When tetragonal LaY<sub>2</sub>Ni<sub>2</sub>B<sub>2</sub>N<sub>3</sub> [I4/mmm, No. 139] is calculated with DFT-r2SCAN, the unscreened Drude plasma energy is 3.38 eV, the lowest principal unscreened plasma frequency is 2.37 eV, the lowest bulk plasmon energy is 13.00 eV, the percentage of solar radiation absorbed by an opaque slab is 60 %, the luminous transmittance of a 10 nm thick film is 55 % and the hyperbolic bandwidth is 0.00 eV. When PuRh3 [Pm-3m] is calculated with DFT-r2SCAN, the unscreened Drude plasma energy is 5.58 eV, the lowest principal unscreened plasma frequency is 5.30 eV, the lowest bulk plasmon energy is 11.20 eV, the −Re(ε)/Im(ε) at a wavelength of 633 nm is 0.20, the percentage of solar radiation absorbed by an opaque slab is 36 % and the luminous transmittance of a 10 nm thick film is 17 %.